Computed values

r²SCAN gives Ra2GeO4 (C2/m, monoclinic) a ρ of 7.59 g/cm3, an energy above the convex hull of competing phases of 44 meV per atom and an atomisation energy per atom of 5.18 eV per atom.
r²SCAN predicts that the (0001) TaNi surface (R-3m, rhombohedral) has a surface energy σ of 2.4 J/m^2.
the study of doping limits (r²SCAN, against HSE06's band edges) gives LaAg4Sc3S8 (P3m1, trigonal) a p-type Fermi-level pinning energy above the valence-band maximum of 0.93 eV, an n-type doping limit below the conduction band minimum of 1.27 eV and a doping limit (lesser of n-type and p-type) of 0.93 eV.
GGA-PBEsol gives BaSr4Zn2HfN6 (P4/nmm, tetragonal) a ρ of 5.61 g/cm3 and an energy above the convex hull of competing phases of 24 meV per atom.